Simulation summary

At the PBEsol ΔSCF on r2SCAN+rVV10 geometries level, a C atom (in a molecule with no bond to the surface; bonded to H, 2 C and Hf; one of 10 alike) of intact adsorbed HfCp2Cl2 on a-SiO<sub>2</sub> with OH coverage of 4.1 nm⁻² (adsorbed at an areal density of 0.69/nm²) (remark: not checked against measurements; one small patch, and a learned potential made the glass; the surface is metastable, as it has a lower form) shows a core-level C 1s binding-energy shift (relative to C bonded to H, 2 C and Hf in gaseous HfCp2Cl2) of -0.50 eV.
At the r2SCAN ΔSCF on r2SCAN+rVV10 geometries level, a C atom (bonded to 2 H, N and C; one of 8 alike) of intact adsorbed Hf(NEt2)4 on HfO<sub>2</sub>(-111) (monoclinic, hydroxylated, 2.3 terminal OH nm⁻² + 2.3 bridging OH nm⁻²) (adsorbed at an areal density of 0.57/nm²) (remark: not checked against measurements; at best metastable, as a reacted form is lower) shows a core-level C 1s binding-energy shift (relative to C bonded to 2 H, N and C in gaseous Hf(NEt2)4, a mean over 8 such atoms) of -0.45 eV, an initial-state part of the C 1s shift (relative to C bonded to 2 H, N and C in gaseous Hf(NEt2)4, a mean over 8 such atoms) of 0.42 eV and a final-state (screening) part of the C 1s shift (relative to C bonded to 2 H, N and C in gaseous Hf(NEt2)4, a mean over 8 such atoms) of -0.87 eV.